Simulation summary

compound & symmetry & case & method & remark & result \\
\hline
orthorhombic Pt3Au (110) surface & Pmmm & 4.6-Å-thick slab & TASK & - & calculated energy gap 0.00 eV \\
tetragonal Mg5LaAg4 & P4/mmm & neutral Ag interstitial, 40 atoms per supercell & MS-PBEl & - & density of electronic states g(E) within roughly 0.4 eV on either side of the Fermi level 0.391 states/eV per atom \\
MgAu5Bi & P4/mmm & neutral Au vacancy (10-fold site), 28-atom cell & PBEsol & - & density of electronic states g(E) within roughly 0.4 eV on either side of the Fermi level 0.375 states/eV per atom \\
orthorhombic Ta6MoW4Co & Imm2 & - & EAM (force field) & - & VRH shear modulus G 85.16 GPa; VRH Young's modulus 225.3 GPa; ω_max(Γ) of the simulation cell 217.6 1/cm; ΔH_mix relative to Ta6Mo5Co (Immm) and Ta6W5Co (Immm) 1.529 meV atom⁻¹; νH 0.323; vL (polycrystal) 4.435 km s⁻¹ \\
tetragonal Ir2Co & I4/mmm & - & r²SCAN & - & volume 13.2 A^3/atom \\
orthorhombic MgCdSSe & Pmc21 & Te substituting for Se, site fraction 1/8 & DD-r2SCANH & - & calculated largest energy gap near the Fermi level 3.413 eV; calculated energy of the lowest unoccupied state relative to the highest occupied state 3.413 eV \\
AuSnAs & P1 & neutral As-on-Au antisite, 36-atom cell, from the pure elements & HSE06 & doubtful: it includes the strain energy of another functional's geometry & formation enthalpy 1.30 eV \\
IrIn6Se2S & P1 & Te substituting for Se (5-fold site), 1 in 6 & r²SCAN & - & density of electronic states g(E) within roughly 0.4 eV on either side of the Fermi level 0.193 states/eV per atom \\
PdPS & P213 & (001) surface, 8.7 Å film & r²SCAN & - & density of electronic states g(E) within roughly 0.2 eV on either side of the Fermi level 0.419 states/eV per atom \\
cubic V2Si2O7 & Fd-3m & Cl substituting for O (next to 2 Si), site fraction 1/28 & r2SCAN+D3(BJ)-ATM & doubtful: it includes the strain energy of another functional's geometry & energy of substitution 5.72 eV \\
monoclinic Mg2Y3Au2AgIn & Cm & Cu substituting for Au, site fraction 1/6 & PBEsol & - & density of electronic states g(E) within roughly 0.4 eV on either side of the Fermi level 0.673 states/eV per atom \\
monoclinic Zr2PtGe & P21/m & - & HISS+SOC & - & calculated energy gap 0.00 eV \\